| Crystal | Space group | Case | experiment | Theory | Remark | Result |
|---|---|---|---|---|---|---|
| InN | - | (110) film, about 8 Å thick | - | PBEsol | - | electronic DOS in a window of about ±0.2 eV centered on the Fermi energy 0.245 states/eV per atom |
| Au | Im3̄m, no. 229 | (110)-oriented surface, 6.9 Å film | - | PW91 | - | electronic DOS in a window of about ±0.2 eV centered on the Fermi energy 0.296 states/eV per atom |
| Ge₃Si₃C₂ | P3m1, no. 156 | Ga(Si) defect (site 2 of 3), 1 in 12 | - | LDA | - | electronic DOS in a window of about ±0.4 eV centered on the Fermi energy 0.203 states/eV per atom |
| zinc-blende AlP | F-43m | (110) surface, 15.5 Å film | - | LDA | doubtful: it includes the strain energy of another functional's geometry | surface energy 1.08 J/m^2 |
| potassium sodium niobium oxide (K₂NaNb₃O₉) | P3m1, no. 156 | - | - | HSE06 | - | calculated largest gap near E_F 3.719 eV; calculated E_gap (HOMO-LUMO) 3.719 eV |
| Cu2AgTaS2Te2 | P2 | - | - | PBE0 | - | calculated energy band gap 2.82 eV |
| Ge₅SiN₈ | I4̄, no. 82 | Nᵢ⁰ defect, 28-atom cell | - | HSE06@PBE | - | calculated E_gap (HOMO-LUMO) 1.470 eV; net spin magnetisation per cell 1 Bohr magnetons; largest atomic spin magnetic moment 0.182 Bohr magnetons |
| SiGe₂ | P3m1, no. 156 | V(Ge)⁰ defect (site 8 of 8), 36-atom cell, Ge-rich | - | PBEsol | doubtful | formation enthalpy 2.23 eV |
| 2H-GaAs | - | (101̄0)-oriented surface, 13.8 Å film | GaAs (F-43m): electron affinity 4.07 eV (p-type) | optB88-vdW | - | CBM depth below vacuum 4.27 eV |
| vanadium nickel silicide (VNiSi) | F4̄3m, no. 216 | Fe(Ni) defect, 25% Fe | - | PBEsol | - | net spin magnetisation per cell 1.471 Bohr magnetons; largest atomic spin magnetic moment 0.343 Bohr magnetons |
| Au-Sn compound AuSn₂ | Fm3̄m, no. 225 | (111)-oriented surface, 7.7 Å film | - | PBEsol | - | workfunction 4.02 eV |
| tetragonal SrMoO₄ | - | (001)-oriented surface, 12.2 Å film | - | r2SCAN | - | CBM depth below vacuum 3.32 eV |